DD-RSH-CAM gives the B vacancy in tetragonal Al2SnB2O6F2 [No. 141] an ε(−2/−3) − Ev of 4.79 eV and an Ec − ε(−2/−3) of 2.58 eV.
r²SCAN gives a (01-12)-oriented surface of rhombohedral BiAgBa3O6 [No. 167] (a half layer of Bi termination above O) an offset of the empty surface band minimum below the bulk CBM of 1.39 eV and an isotropic surface stress f (tensile positive) of -0.2 N/m.